Calculated properties

crystal & case & functional & remark & lowest removal energy found among the sites, with any ligands supplied by the surface [eV] \\
\hline
clean Al(111) surface after uptake of 21.8 H atoms/nm² & removal of one surface atom as AlH(g), periodic surface cell, 0.83 nm² in area & rev-vdW-DF2//r²SCAN+rVV10 & not checked against measurements; a rebuilt layer, which a real surface needn't reach; an upper bound & 3.12 \\